In1 Pd1 Ti1 (space group No. 189) | AM05 (remark: doubtful: it includes the strain energy of another functional's geometry) | formation energy from the elements: -0.46 eV/atom
CdZn3S2Se2 (space group Cm), (010) surface, 5.9 Å film | SOGGA (remark: doubtful: it includes the strain energy of another functional's geometry) | surface energy per unit area: 0.45 J/m^2